FeCrCl₃Br₃ (R3, No. 146) by r2SCAN+rVV10 (remark: doubtful: it includes the strain energy of another functional's geometry) -> formation energy -1.22 eV per atom